Mo3 Pd1 V4 [P4/mmm] | r2SCAN (remark: metallic, and in good metals electrons carry most of the heat) | Pugh's ratio B/G: 2.99 | compressional wave velocity: 6.18 km s⁻¹ | transverse speed of sound: 2.97 km s⁻¹ | average speed of sound: 3.34 km s⁻¹ | ΘD: 410 K | lower limit of lattice thermal conductivity: 1.1 W/(m·K)
Ag1 As1 Ca2 O6 [Cmc21] | r2SCAN | hole effective mass along a: 3.2 m_0 | mh* (∥ b): 3.5 m_0 | hole effective mass along the c axis: 3.6 m_0
TiTa3Nb4 [P4/mmm] | r2SCAN | modulus of elasticity in shear: 38.7 GPa | Young modulus: 108 GPa | Poisson's ratio ν: 0.39 | theoretical density: 11.1 g/cm^3 | bulk modulus −V(∂P/∂V): 169 GPa | universal anisotropy: 0.12
Y6SbTe3S2 [C2/m] | r²SCAN+rVV10 | mean Bader effective charge QB of Y: 1.66 e | mean Bader effective charge QB of Sb: -1.94 e | mean Bader effective charge QB of Te: -1.46 e | mean Bader effective charge QB of S: -1.83 e
Heusler Au2ZrIn [Fm-3m] | r2SCAN | real part of the dielectric function at 633 nm: -1.3 | Im(ε) at 633 nm: 26
O6 Pa1 Pu1 Rb1 [Imma] | r2SCAN | dNN(Pu–O): 2.04 Å | dNN(Pa–O): 2.13 Å | dNN(Rb–O): 3.16 Å
C26H38N2 [P-1] | r²SCAN+rVV10 | mean Bader effective charge QB of C: 0.07 e | mean Bader effective charge QB of H: 0.01 e | mean Bader effective charge QB of N: -1.07 e
Cr2RhPt9 [P4/mmm] | r2SCAN | Cr 3d partial density of states at the Fermi level per eV per Cr atom: 1.35 | Rh 4d partial density of states at the Fermi level per eV per Rh atom: 1.41 | Pt 5d partial density of states at the Fermi level per eV per Pt atom: 1.16
Ca1 Cs1 P1 Se4 [P21/m] | r²SCAN+rVV10 | E_hull: 2 meV atom⁻¹ | E_coh: 3.65 eV per atom | theoretical density: 4.07 g/cm^3
In1 Ni3 S2 Sn1 [R-3m] | r2SCAN | modulus of elasticity in shear: 37.0 GPa | Young modulus: 96.2 GPa | Poisson's ratio ν: 0.30 | theoretical density: 6.93 g/cm^3 | bulk modulus −V(∂P/∂V): 80.4 GPa | universal anisotropy: 0.28
C13H15Cl2NO [P21] | r²SCAN+rVV10 | ΔHf: -0.14 eV per atom
Cu1 S2 Sc6 Se3 [C2/m] | r2SCAN | unscreened Drude ħω_p: 2.53 eV | minimum Drude plasma frequency over polarization directions: 2.46 eV | lowest bulk plasmon energy: 18.31 eV | plasmonic figure of merit −ε′/ε″ at 633 nm: 0.16 | solar absorptance of an opaque sample: 53 % | daylight transmittance of a 10 nm film: 53 %
Ag5 O10 P2 [P-1] | r2SCAN | atomic volume: 13.5 Å³ per atom
Br7 K1 Sn3 [C2/m] | HSE06 | computed minimum direct band gap: 2.74 eV | computed E_gap with SO coupling: 2.44 eV | computed minimum direct band gap with spin-orbit coupling: 2.67 eV
Rb6Br5 [C2/m] | r²SCAN+rVV10 | dNN(Rb–Br): 3.43 Å
Fe2B2O5 [P-1] | r²SCAN+U | Pugh's ratio B/G: 3.08 | compressional wave velocity: 6.94 km s⁻¹ | transverse speed of sound: 3.30 km s⁻¹ | average speed of sound: 3.71 km s⁻¹ | ΘD: 511 K | lower limit of lattice thermal conductivity: 1.6 W/(m·K)